First-principles data

diamond cubic silicon [Fd-3m], Ga–vacancy pair (Ga(Si)–V(Si)), charge -1, spin 1, about C3v symmetry, nucleus: Si with 3 Si at 2.37 Å, with the most spin, mean of 3 alike by PBEsol on HSE06 geometries → net spin within the atom's Voronoi cell 0.308 electrons
4H-silicon carbide, Mg-H pair (Mg(Si)–H(i)), 4H polytype, charge 0, spin 1/2, on the quasi-cubic site of Si, about C1 symmetry, nucleus: Mg with 1 H at 1.75 Å and 5 C at 2.00 to 2.60 Å, part of the defect, 2.07 Å from the atom with the most spin by DD-PBE0 on HSE06 geometries → net spin within the atom's Voronoi cell 0.047 electrons